crystal  method  remark  adatom binding energy relative to the free atom (negative = bound) [eV]
a single Cr adatom on bare β-Mo2N(001)  RPBE  the same calculation in r2SCAN+rVV10 missed its lab check on metal adatoms  -1.971
isolated Ir adatom on monolayer MoS2 under 3% biaxial tensile strain  HSE06+D3(BJ)//r²SCAN+rVV10  the same calculation in r2SCAN+rVV10 missed its lab check on metal adatoms  -3.327
a single P adatom on Pt(111)  r²SCAN+rVV10  not checked against measurements; the program warned about an electronic state  -5.890
one adsorbed N atom on the bare (110) surface of NiAl  RPBE  not checked against measurements  -4.883
isolated Cu adatom on Ta(110) with 25% Cr in the top layer  RPBE  the same calculation in r2SCAN+rVV10 missed its lab check on metal adatoms; the added element's arrangement is assumed  -3.309
one adsorbed Zr atom on the bare (100) surface of MgO  r²SCAN+rVV10  this method missed its lab check on metal adatoms; functionals disagree on its spin  -1.865
one adsorbed V atom on an Mo(100) substrate  r²SCAN+rVV10  this method missed its lab check on metal adatoms; the slab's magnetism may be an artefact  -4.818
Na monomer on W(110)  GGA-PBEsol  the same calculation in r2SCAN+rVV10 missed its lab check on metal adatoms  -2.294
single Co adatom on Cu(111) covered by one pseudomorphic Ir layer  r²SCAN+rVV10  this method missed its lab check on metal adatoms; probably depends on the cell's size; the added element's arrangement is assumed  -4.232
a single Ta adatom on Ir(111) under 3% of biaxial tension  RPBE  the same calculation in r2SCAN+rVV10 missed its lab check on metal adatoms  -7.919
isolated Ru adatom on a 1T-HfSe2 monolayer  r²SCAN+rVV10  this method missed its lab check on metal adatoms  -4.346
Ge monomer on Hf(0001)  GGA-PBEsol  not checked against measurements  -4.923
individual Na adatom on the (2×1) reconstruction of Ge(100) with all dimer atoms singly H-terminated  r²SCAN+rVV10  this method missed its lab check on metal adatoms; it lies within the top layers, so is no ordinary adatom; may depend on the cell and k-mesh  -1.095
one adsorbed Sb atom on the bare (110) surface of GaAs  HSE06+D3(BJ)//r²SCAN+rVV10  not checked against measurements  -2.078
single Nb atom adsorbed on bare Si(100) in the p(2×2) asymmetric-dimer reconstruction  HSE06+D3(BJ)//r²SCAN+rVV10  the same calculation in r2SCAN+rVV10 missed its lab check on metal adatoms; D3's coefficients switch near this geometry  -5.534
isolated Mo adatom on Al(111) with 25% Ga in the top layer  r²SCAN+rVV10  this method missed its lab check on metal adatoms; the adatom is metastable, as it's lower once it enters or rearranges the surface; functionals disagree on its spin; the added element's arrangement is assumed  -2.654
S monomer on Pd(100)  r²SCAN+rVV10  not checked against measurements; the slab's magnetism may be an artefact  -5.827
isolated Mg adatom on a 1T-ZrS2 monolayer  GGA-PBEsol  the same calculation in r2SCAN+rVV10 missed its lab check on metal adatoms  -2.187
isolated Na adatom on a 1T-SnS2 monolayer  rev-vdW-DF2  the same calculation in r2SCAN+rVV10 missed its lab check on metal adatoms  -2.450
a single F adatom on bare InP(110)  GGA-PBEsol  not checked against measurements  -3.565
one adsorbed V atom on an Au(111) substrate  GGA-PBEsol  the same calculation in r2SCAN+rVV10 missed its lab check on metal adatoms  -3.518
single adsorbed cobalt atom on (111)-oriented rhodium strained 3% in biaxial tension  GGA-PBEsol  the same calculation in r2SCAN+rVV10 missed its lab check on metal adatoms  -4.614
single Na adatom on the bare anatase TiO2(101) surface  r²SCAN+rVV10  this method missed its lab check on metal adatoms  -2.700
isolated Ru adatom on monolayer WSe2 under 1.5% biaxial tensile strain  GGA-PBEsol  the same calculation in r2SCAN+rVV10 missed its lab check on metal adatoms  -3.150